Formula, Symmetry, System, Functional, Theoretical gap bowing [eV]
CdGe0.75Si0.25P2, I-42d, random alloy, HSE, 0.31
MgSi0.25Ge0.75As2, I-42d, randomly substituted solid solution, HSE, 0.25